Calculated properties

| Compound | Space group | System | Functional | Result |
|---|---|---|---|---|
| Mg₄As₂S | P4/mmm | - | PET-OMat-S (machine-learned potential) | lowest zone-center optical phonon frequency (negative if imaginary) 44.28 cm⁻¹ |
| CoRuGeSi | Pmn2₁ | - | MACE-MPA-0 (machine-learned potential) | lowest zone-center optical phonon frequency (negative if imaginary) 100.0 cm⁻¹ |
| YSeH | P6̄m2 | +1% biaxial strain in the (0001) plane | PBE | lowest zone-center optical phonon frequency (negative if imaginary) 175.8 cm⁻¹; one-third of the trace of the high-frequency dielectric tensor 8.770; polarization-averaged long-wavelength refractive index 2.961 |
| Ce₂CuS₄ | I4/mmm | - | MACE-MPA-0 (machine-learned potential) | lowest zone-center optical phonon frequency (negative if imaginary) -121.2 cm⁻¹ |
| TiNb2N3 | P-3m1 | - | PET-OMAD-S (machine-learned potential) | lowest zone-center optical phonon frequency (negative if imaginary) 128.4 cm⁻¹ |
| ordered Sn₀.₃Si₀.₇ | R3m | - | MACE-MPA-0 (machine-learned potential) | lowest zone-center optical phonon frequency (negative if imaginary) 45.43 cm⁻¹ |
| ZnIn2Te4 | I-4 | at 6 GPa | PET-OMat-S (machine-learned potential) | lowest zone-center optical phonon frequency (negative if imaginary) 42.68 cm⁻¹ |
| TaTi₃Si₄ | Pmmm | - | PET-MAD-S 1.6 (machine-learned potential) | lowest zone-center optical phonon frequency (negative if imaginary) 38.33 cm⁻¹ |